Formula; Space group; Theory; Result
Ag2In2Te3S; C2; the study of doping limits (r²SCAN, against HSE06's band edges); "E_C − E_F at the n-type doping limit -0.04 eV; p-type doping limit above the VBM -0.03 eV"
chalcopyrite AlCuSe2; -; the study of doping limits (r²SCAN+rVV10, against HSE06's band edges); "E_C − E_F at the n-type doping limit 1.23 eV; p-type doping limit above the VBM -0.33 eV; doping limit (lesser of n-type and p-type) -0.33 eV"